Computed values

r²SCAN run on In4NSb3 [Pmm2] finished: ρ_calc = 5.987 g/cm^3, mean nearest-neighbour (NN) spacing = 2.504 Å, a = 4.334 Å, unit cell dimension b = 8.861 Å, c lattice constant = 6.057 Å, mean nearest-neighbour (NN) distance of antimony for a coordination number of 4 = 2.820 Å
r²SCAN run on hexagonal Ba2Ga3Si [P6/mmm] finished: ρ_calc = 5.095 g/cm^3, mean nearest-neighbour (NN) spacing = 2.845 Å, a = 8.666 Å, c lattice constant = 5.131 Å, mean nearest-neighbour (NN) distance of silicon for a coordination number of 3 = 2.477 Å, mean nearest-neighbour (NN) distance of gallium for a coordination number of 3 = 2.510 Å
r²SCAN run on cubic NiGaAl [F-43m] finished: ρ_calc = 5.809 g/cm^3, mean nearest-neighbour (NN) spacing = 2.434 Å, a = 5.622 Å, mean distance between the nickel site and the 8 closest atoms = 2.434 Å
r²SCAN run on Y2C [P63/mmc] finished: ρ_calc = 4.514 g/cm^3, mean nearest-neighbour (NN) spacing = 2.475 Å, a = 3.591 Å, c lattice constant = 12.51 Å, shortest interatomic distance involving Y = 2.475 Å